Computed values

| compound | system | functional | dipole moment at a separation of 0.9 Å [D] | dipole moment at a separation of 1 Å [D] | dipole moment at a separation of 1.1 Å [D] | dipole moment at a separation of 1.2 Å [D] | dipole moment at a separation of 1.3 Å [D] | dipole moment at a separation of 1.4 Å [D] |
|---|---|---|---|---|---|---|---|---|
| isolated neutral Be–Ag atom pair | lowest electronic state found, positive when Ag carries the partial positive charge | scalar-relativistic r2SCAN | -0.25 | 0.09 | 0.26 | 0.36 | 0.44 | 0.52 |